Calculated properties

Hf4SnC3 (P63/mmc) was studied in r²SCAN+rVV10, where its density equals 12.19 g/cm³, its energy above competing phases equals 0 meV/atom, its cohesive energy equals 7.69 eV/atom and its states at Fermi level equals 0.27 per eV per atom.
Within r²SCAN+rVV10, Au₅Pb (No. 216) is found to have a density of 16.63 g/cm³, an energy above competing phases of 105 meV/atom, a cohesive energy of 3.62 eV/atom and a states at Fermi level of 0.59 per eV per atom.